DFT results

PoGa$_2$Se$_4$ in I4/m, no. 87
functional: DFT-HSE06
calculated lowest direct band-gap energy E$_{dir}$: 2.600 eV

InBi$_3$Se$_6$ in P2$_1$/m, no. 11
functional: DFT-HSE06
calculated lowest direct band-gap energy E$_{dir}$: 1.089 eV

Cs$_2$Sb in Pnma, no. 62, (100) facet, 16.0 Å film
functional: HISS
calculated lowest direct band-gap energy E$_{dir}$: 0.359 eV

PtZrHfSe$_6$ in Cm, no. 8, 2D sheet, 2 layers
functional: r2SCAN+rVV10
calculated lowest direct band-gap energy E$_{dir}$: 0.935 eV

Cd2Hg2SSe3 in P3m1, (11-20) surface, 6.4 Å film
functional: HISS
calculated lowest direct band-gap energy E$_{dir}$: 2.610 eV

BiAuBaSe$_3$ in P2$_1$/m, no. 11, (010) facet, 4.2 Å film
functional: DFT-HSE06
remark: doubtful: the cells may differ in a second way, such as a distortion that only some of them made, so their differences needn't come from the stated change
calculated lowest direct band-gap energy E$_{dir}$: 2.186 eV

AlSiTe in R-3m, no. 166, 2D sheet, 2 layers
functional: r2SCAN+rVV10
calculated lowest direct band-gap energy E$_{dir}$: 1.825 eV

CdPb$_3$SeTe$_3$ in Cm, no. 8, (010) facet, 6.6 Å film
functional: DFT-HSE06
calculated lowest direct band-gap energy E$_{dir}$: 1.063 eV

MgBa$_2$O$_3$ in C2/c, no. 15, (001) facet, 18.7 Å film
functional: DFT-HSE06
calculated lowest direct band-gap energy E$_{dir}$: 3.877 eV

Zn$_2$CdS$_2$Te in P3m1, no. 156, (11-20) facet, 8.1 Å film
functional: DFT-HSE06
calculated lowest direct band-gap energy E$_{dir}$: 2.454 eV

Bi$_2$SSeI$_2$ in Pm, no. 6, 2D sheet, 2 layers
functional: DFT (LDA)
calculated lowest direct band-gap energy E$_{dir}$: 1.707 eV

HgSnS$_2$ in R-3m, no. 166
functional: DFT-HSE06
calculated lowest direct band-gap energy E$_{dir}$: 1.118 eV

InBiSe$_3$ in Pnma, no. 62, (100) facet, 14.7 Å film
functional: WC
calculated lowest direct band-gap energy E$_{dir}$: 1.000 eV

alpha-cristobalite beryllium fluoride, (001) facet, 5.0 Å film
functional: WC
calculated lowest direct band-gap energy E$_{dir}$: 7.104 eV

HgNaSe in C2/m, no. 12, (010) facet, 8.0 Å film
functional: GW (G0W0 from r2SCAN)
calculated lowest direct band-gap energy E$_{dir}$: 3.725 eV

AuLa$_2$P$_2$O in C2/m, no. 12, (110) facet, 11.9 Å film
functional: DFT-HSE06
calculated lowest direct band-gap energy E$_{dir}$: 0.919 eV